Computed values

Crystal, System, Functional, Remark, "Isotropic part of the 29Si hyperfine tensor at the atom with the largest spin, charge state 0 [MHz]"
"O vacancy–F complex in the interface region of SiO2 on Si(001), model no. 3", "in the silicon, 0.3 Å away from interface 1", HSE06, one site in one model; this method missed its lab check, -358.1
an O vacancy with added H near the interface of SiO2 on Si0.75Ge0.25(001) strained to Si, 1.8 Å into the amorphous SiO2 from interface 1, HSE06, one site in one model; its depth differs with its charge; this method missed its lab check, -424.5